Relaxed structures from a DFT study of MoH2Cp2 adsorbed on Mo(110) precovered with 4.6 H per nm²

They can include metastable forms and reference structures, such as a clean host or a free molecule. Learned potentials proposed many of the starting structures, and made any amorphous part.

A slab (C10H20Mo101), relaxed in rev-vdW-DF2 with the first 50 atoms held:
131
Lattice="13.6343 0 0 -4.5448 12.8545 0 0 0 25" pbc="T T F"
Mo 0 0 6
Mo 2.727 0 6
Mo 5.454 0 6
Mo 8.181 0 6
Mo 10.907 0 6
Mo -0.909 2.571 6
Mo 1.818 2.571 6
Mo 4.545 2.571 6
Mo 7.272 2.571 6
Mo 9.998 2.571 6
Mo -1.818 5.142 6
Mo 0.909 5.142 6
Mo 3.636 5.142 6
Mo 6.363 5.142 6
Mo 9.089 5.142 6
Mo -2.727 7.713 6
Mo 0 7.713 6
Mo 2.727 7.713 6
Mo 5.454 7.713 6
Mo 8.181 7.713 6
Mo -3.636 10.284 6
Mo -0.909 10.284 6
Mo 1.818 10.284 6
Mo 4.545 10.284 6
Mo 7.272 10.284 6
Mo 0.909 1.286 8.226
Mo 3.636 1.286 8.226
Mo 6.363 1.286 8.226
Mo 9.089 1.286 8.226
Mo 11.816 1.286 8.226
Mo 0 3.856 8.226
Mo 2.727 3.856 8.226
Mo 5.454 3.856 8.226
Mo 8.181 3.856 8.226
Mo 10.907 3.856 8.226
Mo -0.909 6.427 8.226
Mo 1.818 6.427 8.226
Mo 4.545 6.427 8.226
Mo 7.272 6.427 8.226
Mo 9.999 6.427 8.226
Mo -1.818 8.998 8.226
Mo 0.909 8.998 8.226
Mo 3.636 8.998 8.226
Mo 6.363 8.998 8.226
Mo 9.089 8.998 8.226
Mo -2.727 11.569 8.226
Mo 0 11.569 8.226
Mo 2.727 11.569 8.226
Mo 5.454 11.569 8.226
Mo 8.181 11.569 8.226
Mo 0.015 0.022 10.415
Mo 10.01 2.589 10.43
Mo 9.088 5.143 10.446
Mo 5.432 7.691 10.416
Mo -0.911 10.285 10.44
Mo 1.802 10.264 10.434
Mo 7.272 10.284 10.442
Mo 10.91 0.017 10.461
Mo 7.288 2.547 10.475
Mo -0.908 2.578 10.459
Mo 1.825 2.572 10.458
Mo 4.571 2.554 10.452
Mo 0.906 5.135 10.457
Mo 3.636 5.136 10.455
Mo 6.364 5.138 10.46
Mo -1.813 5.16 10.46
Mo -0.014 7.705 10.463
Mo 2.724 7.709 10.454
Mo 8.184 7.713 10.463
Mo 10.888 7.727 10.464
Mo 4.534 10.281 10.457
Mo 9.999 10.279 10.464
Mo 0.936 12.847 10.47
Mo 3.65 12.841 10.488
Mo -1.817 12.851 10.459
Mo 0.921 1.305 12.611
Mo 3.695 1.252 12.586
Mo 11.842 1.325 12.586
Mo 2.764 3.834 12.608
Mo 5.483 3.822 12.601
Mo 0.021 3.879 12.639
Mo 8.253 3.862 12.604
Mo 10.945 3.865 12.563
Mo -0.931 6.436 12.626
Mo 4.535 6.389 12.577
Mo 7.269 6.398 12.62
Mo 9.972 6.447 12.65
Mo 3.628 8.948 12.606
Mo -1.841 9.009 12.648
Mo 0.891 8.972 12.584
Mo 6.353 8.965 12.56
Mo 0.016 11.498 12.604
Mo -2.702 11.586 12.617
Mo 8.204 11.586 12.559
Mo 6.429 1.242 12.705
Mo 9.132 1.364 12.676
Mo 1.827 6.411 12.658
Mo 8.986 9.073 12.738
Mo 2.666 11.509 12.669
Mo 5.466 11.555 12.725
H 2.207 0.402 13.711
H 1.287 2.956 13.741
H 0.37 5.533 13.739
H 5.795 5.492 13.716
H 2.156 8.067 13.743
H 8.549 5.559 13.781
H -2.21 7.352 13.759
H -1.48 10.65 13.773
H 9.852 0.929 14.394
H 3.308 10.982 14.396
C 7.283 9.344 14.657
C 5.869 9.815 14.663
C 8.147 10.556 14.652
C 7.237 11.738 14.653
H 5.778 1.696 14.822
Mo 3.854 12.702 14.79
C 5.835 11.287 14.86
H 5.097 9.204 15.141
H 7.561 12.669 15.131
H 7.549 8.479 15.271
H 9.048 10.591 15.273
C 6.553 1.149 15.406
H 1.042 12.009 15.748
H 8.106 2.727 15.753
H 5.33 11.653 15.809
C 7.721 1.737 15.985
C 1.845 12.703 15.982
C 8.292 0.799 16.893
C 2.92 12.479 16.891
H 9.181 0.958 17.498
H 3.067 11.586 17.494
